double perovskite Ba₂NaOsO₆, neutral interstitial hydrogen, 30-atom host supercell, chemical potentials taken from the elemental phases by WC (remark: doubtful: it includes the strain energy of another functional's geometry) => E_form -0.5 eV